Calculated properties

We ran r²SCAN+rVV10 on triclinic C16H12Cl2CuN2O6 (P-1) and found that its average Bader volume of N is 13.2 Å3, its average Bader volume of H is 5.3 Å3, its average Bader volume of Cu is 10.2 Å3, its average Bader volume of C is 10.1 Å3, its average Bader volume of O is 15.8 Å3 and its average Bader volume of Cl is 17.4 Å3.